First-principles data

| Compound | Space group | Theory | Result |
|---|---|---|---|
| Sn2AsSe | R-3m, no. 166 | r²SCAN+rVV10 | imaginary dielectric function ε2 (interband only) at 3 eV 20; imaginary dielectric function ε2 (interband only) at 5 eV 3.5 |
| Bi2Cu2ScO4Se2 | I4/mmm | r²SCAN+rVV10 | imaginary dielectric function ε2 (interband only) at 0.5 eV 15; imaginary dielectric function ε2 (interband only) at 0.75 eV 9.8; imaginary dielectric function ε2 (interband only) at 1 eV 0.69; imaginary dielectric function ε2 (interband only) at 1.25 eV 0.44; imaginary dielectric function ε2 (interband only) at 1.5 eV 0.74; imaginary dielectric function ε2 (interband only) at 2 eV 1.1 |
| Sc2NiSe | Cmcm, no. 63 | r²SCAN | imaginary dielectric function ε2 (interband only) at 0.5 eV 49; imaginary dielectric function ε2 (interband only) at 0.75 eV 20; imaginary dielectric function ε2 (interband only) at 1 eV 17; imaginary dielectric function ε2 (interband only) at 1.25 eV 13; imaginary dielectric function ε2 (interband only) at 1.5 eV 14; imaginary dielectric function ε2 (interband only) at 2 eV 11 |
| La2Pt | Pnma | r²SCAN | imaginary dielectric function ε2 (interband only) at 0.5 eV 82; imaginary dielectric function ε2 (interband only) at 0.75 eV 55; imaginary dielectric function ε2 (interband only) at 1 eV 27; imaginary dielectric function ε2 (interband only) at 1.25 eV 26; imaginary dielectric function ε2 (interband only) at 1.5 eV 28; imaginary dielectric function ε2 (interband only) at 2 eV 18 |
| Ba3Pd4Sb4 | C2/m, no. 12 | r²SCAN+rVV10 | imaginary dielectric function ε2 (interband only) at 3 eV 7.9; imaginary dielectric function ε2 (interband only) at 5 eV 6.8 |
| NbRh2Pt6 | P4_2/mnm, no. 136 | r²SCAN | imaginary dielectric function ε2 (interband only) at 0.5 eV 117; imaginary dielectric function ε2 (interband only) at 0.75 eV 75; imaginary dielectric function ε2 (interband only) at 1 eV 58; imaginary dielectric function ε2 (interband only) at 1.25 eV 44; imaginary dielectric function ε2 (interband only) at 1.5 eV 42; imaginary dielectric function ε2 (interband only) at 2 eV 32 |
| MoIr2Zn2 | Cmmm, no. 65 | r²SCAN | imaginary dielectric function ε2 (interband only) at 0.5 eV 40; imaginary dielectric function ε2 (interband only) at 0.75 eV 30; imaginary dielectric function ε2 (interband only) at 1 eV 33; imaginary dielectric function ε2 (interband only) at 1.25 eV 41; imaginary dielectric function ε2 (interband only) at 1.5 eV 37; imaginary dielectric function ε2 (interband only) at 2 eV 29 |
| Nb2Ru5B2Sb | P4/mbm, no. 127 | r²SCAN | imaginary dielectric function ε2 (interband only) at 3 eV 25; imaginary dielectric function ε2 (interband only) at 5 eV 14 |
| ScTeSe4 | C2/m, no. 12 | r²SCAN+rVV10 | imaginary dielectric function ε2 (interband only) at 3 eV 17; imaginary dielectric function ε2 (interband only) at 5 eV 9.5 |
| Ca4AgAl3 | Pmm2, no. 25 | r²SCAN | imaginary dielectric function ε2 (interband only) at 3 eV 4.1; imaginary dielectric function ε2 (interband only) at 5 eV 4.8 |
| ScZrPt4Si2 | Amm2, no. 38 | r²SCAN | imaginary dielectric function ε2 (interband only) at 0.5 eV 20; imaginary dielectric function ε2 (interband only) at 0.75 eV 16; imaginary dielectric function ε2 (interband only) at 1 eV 12; imaginary dielectric function ε2 (interband only) at 1.25 eV 15; imaginary dielectric function ε2 (interband only) at 1.5 eV 17; imaginary dielectric function ε2 (interband only) at 2 eV 22 |
| La4RhIr2 | C2/m, no. 12 | r²SCAN | imaginary dielectric function ε2 (interband only) at 3 eV 16; imaginary dielectric function ε2 (interband only) at 5 eV 7.9 |
| Sb5Se5S2 | C2/m, no. 12 | r²SCAN+rVV10 | imaginary dielectric function ε2 (interband only) at 3 eV 18; imaginary dielectric function ε2 (interband only) at 5 eV 7.0 |
| V6FeGa | Pm-3, no. 200 | r²SCAN | imaginary dielectric function ε2 (interband only) at 3 eV 20; imaginary dielectric function ε2 (interband only) at 5 eV 11 |
| La4Ag3 | I4/mmm, no. 139 | r²SCAN | imaginary dielectric function ε2 (interband only) at 3 eV 9.3; imaginary dielectric function ε2 (interband only) at 5 eV 4.2 |
| CoPt3 | Pmmm, no. 47 | r²SCAN | imaginary dielectric function ε2 (interband only) at 3 eV 12; imaginary dielectric function ε2 (interband only) at 5 eV 5.3 |
| V6AlP | Pm-3, no. 200 | r²SCAN | imaginary dielectric function ε2 (interband only) at 0.5 eV 97; imaginary dielectric function ε2 (interband only) at 0.75 eV 54; imaginary dielectric function ε2 (interband only) at 1 eV 48; imaginary dielectric function ε2 (interband only) at 1.25 eV 43; imaginary dielectric function ε2 (interband only) at 1.5 eV 31; imaginary dielectric function ε2 (interband only) at 2 eV 31 |
| GdNi2P2 | I4/mmm | r²SCAN | imaginary dielectric function ε2 (interband only) at 3 eV 11; imaginary dielectric function ε2 (interband only) at 5 eV 7.9 |
| Hf2TaC2 | C2/c, no. 15 | r²SCAN | imaginary dielectric function ε2 (interband only) at 3 eV 12; imaginary dielectric function ε2 (interband only) at 5 eV 9.3 |
| ScZr2Co | Pnma, no. 62 | r²SCAN | imaginary dielectric function ε2 (interband only) at 0.5 eV 72; imaginary dielectric function ε2 (interband only) at 0.75 eV 51; imaginary dielectric function ε2 (interband only) at 1 eV 43; imaginary dielectric function ε2 (interband only) at 1.25 eV 35; imaginary dielectric function ε2 (interband only) at 1.5 eV 31; imaginary dielectric function ε2 (interband only) at 2 eV 24 |
| LaPd4In3 | R-3m, no. 166 | r²SCAN | imaginary dielectric function ε2 (interband only) at 3 eV 8.5; imaginary dielectric function ε2 (interband only) at 5 eV 5.4 |
| La2Rh3In | R-3m, no. 166 | r²SCAN | imaginary dielectric function ε2 (interband only) at 0.5 eV 42; imaginary dielectric function ε2 (interband only) at 0.75 eV 34; imaginary dielectric function ε2 (interband only) at 1 eV 35; imaginary dielectric function ε2 (interband only) at 1.25 eV 37; imaginary dielectric function ε2 (interband only) at 1.5 eV 29; imaginary dielectric function ε2 (interband only) at 2 eV 22 |
| Ca8P5Se | I-4, no. 82 | r²SCAN | imaginary dielectric function ε2 (interband only) at 0.5 eV 17; imaginary dielectric function ε2 (interband only) at 0.75 eV 5.3; imaginary dielectric function ε2 (interband only) at 1 eV 3.7; imaginary dielectric function ε2 (interband only) at 1.25 eV 1.0; imaginary dielectric function ε2 (interband only) at 1.5 eV 0.31; imaginary dielectric function ε2 (interband only) at 2 eV 0.11 |
| Mg2HfPt9 | P4/mmm, no. 123 | r²SCAN | imaginary dielectric function ε2 (interband only) at 3 eV 14; imaginary dielectric function ε2 (interband only) at 5 eV 8.4 |